DFT results

the study of doping limits (r2SCAN, against HSE06's band edges) gives SrMgO2 (Pnma, No. 62) an n-type Fermi-level pinning position below the conduction band edge of -0.06 eV.
the study of doping limits (r2SCAN+rVV10, against HSE06's band edges) gives MgZn3Te4 (I-42m) an n-type Fermi-level pinning position below the conduction band edge of 0.45 eV and a p-type dopability limit above the valence band edge of -0.25 eV.
the study of doping limits (r2SCAN+rVV10, against HSE06's band edges) gives SrEr2Se4 (Pnma, No. 62) an n-type Fermi-level pinning position below the conduction band edge of -0.60 eV and a p-type dopability limit above the valence band edge of -0.38 eV.
the study of doping limits (r2SCAN+rVV10, against HSE06's band edges) predicts that Mg4ZnSe5 (R3m, No. 160) has an n-type Fermi-level pinning position below the conduction band edge of -0.16 eV.